## tetragonal Ga₂WNb₂Ta (P4mm), 1 + 1 superlattice
DFT (r2SCAN) results
V/N: 16.7 Å3/atom

## SrLaRh (Cmcm)
r²SCAN+rVV10 results
V/N: 32.4 Å3/atom